Relaxed structures from a DFT study of Ca on Ga's site next to F on N's site in GaN (P63mc)

They can include metastable forms, forms that only their symmetry keeps from distorting, and reference structures, such as a clean host or a free molecule. Many lattices were held, and may come from another functional. Learned potentials proposed many of the starting structures, and made any amorphous part.

A supercell with the defect (1 Ca, 1 F, 35 Ga and 35 N atoms, charge +1), relaxed in r2SCAN:
72
Lattice="-7.9599 2.7574 5.1846 7.9599 -2.7574 5.1846 4.7759 8.2721 5.1846" pbc="T T T"
N 0.007 1.847 1.952
Ga -1.561 0.912 2.576
Ga 1.595 0.916 2.604
N 6.383 -1.84 4.548
N -1.54 0.906 4.53
N 4.777 0.924 4.532
N 3.159 3.639 4.54
N -3.197 3.666 4.543
N -0.012 3.682 4.537
N 1.605 0.928 4.568
Ga 4.821 -0.904 5.154
Ga 3.188 1.83 5.187
Ga 6.346 1.836 5.186
Ga 0.046 1.853 5.182
Ga -1.582 4.618 5.182
Ga 1.59 4.584 5.179
Ga 4.711 4.594 5.188
Ga 3.16 7.339 5.184
Ga -2.912 1.946 5.272
N 4.812 -0.904 7.127
N -3.187 1.831 7.148
N 3.204 1.843 7.124
N 6.366 1.846 7.135
N -0.018 1.852 7.119
N -4.778 4.597 7.135
N -1.598 4.598 7.131
N 1.589 4.585 7.132
N 4.767 4.603 7.136
N 7.959 4.602 7.145
N -0.001 7.316 7.132
N 3.179 7.352 7.143
N 6.377 7.347 7.308
Ga -1.568 0.905 7.795
Ga 4.776 0.933 7.769
Ga 7.962 0.924 7.771
Ga 1.593 0.985 7.775
Ga -3.194 3.699 7.776
Ga -0.005 3.682 7.781
Ga 3.186 3.677 7.774
Ga 6.338 3.681 7.776
Ga 9.569 3.666 7.796
Ga -4.78 6.429 7.781
Ga -1.611 6.432 7.772
Ga 1.609 6.414 7.765
Ga 4.78 6.439 7.795
Ga 7.949 6.441 7.836
F 0.361 8.987 9.608
N 1.593 1.123 9.666
N -0.024 3.722 9.73
N 3.216 3.698 9.718
N 6.35 3.678 9.717
N 9.519 3.664 9.731
N 1.624 6.398 9.719
N -1.607 6.467 9.729
N -3.365 9.097 9.664
N 4.765 6.433 9.758
N 7.979 6.424 9.804
Ga 7.947 4.552 10.343
Ga 6.344 7.368 10.343
Ca -1.467 10.036 10.259
Ga 0.008 1.871 10.365
Ga 3.173 1.88 10.372
Ga 1.616 4.547 10.365
Ga 4.775 4.604 10.374
Ga 3.19 7.346 10.377
Ga 0.032 7.064 10.454
N 1.593 4.597 12.316
N 4.773 4.578 12.31
N 3.165 7.363 12.308
N 6.36 7.359 12.378
Ga 7.989 6.42 12.593
Ga 4.724 6.403 12.959

A supercell with the defect (1 Ca, 1 F, 35 Ga and 35 N atoms, charge +1), relaxed in HSE06:
72
Lattice="-7.9599 2.7574 5.1846 7.9599 -2.7574 5.1846 4.7759 8.2721 5.1846" pbc="T T T"
N 0.007 1.846 1.953
Ga -1.562 0.912 2.574
Ga 1.596 0.917 2.607
N 6.385 -1.841 4.548
N -1.542 0.908 4.532
N 4.778 0.923 4.533
N 3.159 3.637 4.54
N -3.194 3.666 4.544
N -0.012 3.682 4.538
N 1.605 0.929 4.57
Ga 4.824 -0.905 5.151
Ga 3.189 1.83 5.187
Ga 6.346 1.833 5.186
Ga 0.047 1.853 5.181
Ga -1.58 4.62 5.182
Ga 1.59 4.582 5.179
Ga 4.711 4.591 5.185
Ga 3.158 7.335 5.181
Ga -2.907 1.95 5.275
N 4.81 -0.906 7.126
N -3.185 1.832 7.148
N 3.206 1.843 7.125
N 6.366 1.845 7.135
N -0.017 1.852 7.119
N -4.777 4.596 7.135
N -1.597 4.599 7.131
N 1.59 4.586 7.133
N 4.768 4.602 7.136
N 7.959 4.599 7.145
N -0.001 7.319 7.132
N 3.179 7.352 7.143
N 6.379 7.346 7.322
Ga -1.566 0.905 7.795
Ga 4.777 0.931 7.769
Ga 7.962 0.923 7.77
Ga 1.594 0.986 7.772
Ga -3.193 3.7 7.775
Ga -0.005 3.683 7.78
Ga 3.186 3.677 7.773
Ga 6.337 3.679 7.776
Ga 9.57 3.664 7.795
Ga -4.78 6.428 7.781
Ga -1.61 6.433 7.771
Ga 1.608 6.415 7.764
Ga 4.78 6.437 7.797
Ga 7.952 6.439 7.837
F 0.343 8.999 9.626
N 1.596 1.131 9.662
N -0.023 3.723 9.73
N 3.217 3.7 9.719
N 6.351 3.679 9.717
N 9.518 3.663 9.73
N 1.621 6.401 9.72
N -1.605 6.464 9.73
N -3.371 9.091 9.66
N 4.764 6.433 9.76
N 7.98 6.423 9.807
Ga 7.948 4.55 10.341
Ga 6.342 7.368 10.336
Ca -1.486 10.047 10.269
Ga 0.011 1.873 10.363
Ga 3.175 1.882 10.369
Ga 1.617 4.547 10.363
Ga 4.775 4.604 10.373
Ga 3.189 7.347 10.376
Ga 0.031 7.059 10.457
N 1.594 4.596 12.315
N 4.774 4.576 12.31
N 3.164 7.363 12.308
N 6.36 7.358 12.376
Ga 7.986 6.422 12.579
Ga 4.723 6.402 12.957

A supercell with the defect (1 Ca, 1 F, 35 Ga and 35 N atoms, charge +1), relaxed in PBEsol:
72
Lattice="-7.9599 2.7574 5.1846 7.9599 -2.7574 5.1846 4.7759 8.2721 5.1846" pbc="T T T"
N 0.007 1.847 1.953
Ga -1.563 0.912 2.575
Ga 1.595 0.917 2.604
N 6.384 -1.841 4.548
N -1.539 0.906 4.53
N 4.777 0.924 4.533
N 3.16 3.639 4.541
N -3.196 3.669 4.543
N -0.011 3.683 4.538
N 1.605 0.929 4.566
Ga 4.821 -0.904 5.152
Ga 3.188 1.83 5.188
Ga 6.346 1.834 5.187
Ga 0.047 1.853 5.182
Ga -1.581 4.619 5.183
Ga 1.59 4.583 5.18
Ga 4.712 4.595 5.188
Ga 3.159 7.338 5.184
Ga -2.906 1.951 5.276
N 4.812 -0.904 7.125
N 3.204 1.843 7.125
N 6.366 1.845 7.136
N -0.017 1.852 7.12
N -4.778 4.598 7.135
N -1.597 4.599 7.131
N 1.589 4.586 7.132
N 4.766 4.603 7.136
N 7.959 4.599 7.148
N -0.001 7.316 7.131
N 3.178 7.352 7.143
N -3.185 1.833 7.15
N 6.377 7.347 7.306
Ga -1.567 0.905 7.796
Ga 4.776 0.932 7.77
Ga 7.962 0.923 7.772
Ga 1.594 0.985 7.775
Ga -3.194 3.701 7.777
Ga -0.005 3.683 7.782
Ga 3.186 3.677 7.774
Ga 6.337 3.68 7.777
Ga 9.57 3.665 7.797
Ga -4.779 6.429 7.783
Ga -1.61 6.433 7.772
Ga 1.608 6.415 7.765
Ga 4.78 6.439 7.794
Ga 7.95 6.44 7.832
F 0.357 8.99 9.611
N 1.593 1.122 9.667
N -0.024 3.721 9.73
N 3.216 3.698 9.719
N 6.348 3.679 9.717
N 9.519 3.664 9.731
N 1.623 6.398 9.719
N -1.609 6.465 9.729
N -3.365 9.098 9.665
N 4.763 6.433 9.757
N 7.979 6.424 9.801
Ga 7.947 4.551 10.341
Ga 6.343 7.368 10.337
Ca -1.47 10.038 10.261
Ga 0.009 1.871 10.366
Ga 3.173 1.879 10.372
Ga 1.616 4.546 10.366
Ga 4.774 4.605 10.374
Ga 3.189 7.346 10.377
Ga 0.031 7.057 10.458
N 1.593 4.596 12.316
N 4.773 4.578 12.311
N 3.165 7.363 12.308
N 6.357 7.36 12.373
Ga 7.986 6.422 12.586
Ga 4.724 6.404 12.96

A supercell with the defect (1 Ca, 1 F, 35 Ga and 35 N atoms, charge +1), relaxed in RPBE:
72
Lattice="-7.9599 2.7574 5.1846 7.9599 -2.7574 5.1846 4.7759 8.2721 5.1846" pbc="T T T"
N 0.007 1.848 1.953
Ga -1.562 0.913 2.576
Ga 1.594 0.916 2.601
N 6.384 -1.841 4.549
N -1.537 0.905 4.529
N 4.776 0.925 4.532
N 3.16 3.64 4.54
N -3.2 3.667 4.542
N -0.014 3.683 4.537
N 1.606 0.928 4.565
Ga 4.823 -0.903 5.153
Ga 3.188 1.83 5.187
Ga 6.344 1.837 5.186
Ga 0.049 1.854 5.181
Ga -1.584 4.619 5.182
Ga 1.589 4.584 5.18
Ga 4.711 4.598 5.189
Ga 3.162 7.34 5.185
Ga -2.903 1.951 5.278
N 4.813 -0.902 7.128
N 3.203 1.842 7.125
N 6.365 1.847 7.135
N -0.019 1.851 7.119
N -4.779 4.598 7.135
N -1.598 4.598 7.131
N 1.588 4.585 7.132
N 4.766 4.604 7.137
N 7.959 4.605 7.148
N -0.002 7.314 7.133
N 3.178 7.353 7.144
N -3.19 1.831 7.151
N 6.377 7.348 7.294
Ga -1.568 0.905 7.797
Ga 4.775 0.933 7.77
Ga 7.961 0.924 7.771
Ga 1.592 0.984 7.777
Ga -3.195 3.7 7.776
Ga -0.006 3.682 7.781
Ga 3.185 3.677 7.773
Ga 6.337 3.682 7.776
Ga 9.569 3.666 7.797
Ga -4.78 6.43 7.782
Ga -1.612 6.433 7.772
Ga 1.608 6.414 7.764
Ga 4.781 6.441 7.792
Ga 7.946 6.442 7.836
F 0.368 8.984 9.598
N 1.592 1.11 9.671
N -0.025 3.721 9.73
N 3.217 3.695 9.718
N 6.348 3.679 9.717
N 9.521 3.665 9.732
N 1.626 6.396 9.718
N -1.61 6.47 9.729
N -3.355 9.105 9.67
N 4.765 6.433 9.756
N 7.978 6.424 9.806
Ga 7.946 4.55 10.343
Ga 6.341 7.369 10.344
Ca -1.459 10.031 10.257
Ga 0.009 1.869 10.366
Ga 3.171 1.877 10.373
Ga 1.617 4.543 10.365
Ga 4.775 4.605 10.374
Ga 3.19 7.346 10.377
Ga 0.032 7.054 10.459
N 1.592 4.598 12.315
N 4.773 4.579 12.311
N 3.164 7.364 12.308
N 6.356 7.361 12.379
Ga 7.986 6.422 12.586
Ga 4.724 6.405 12.962
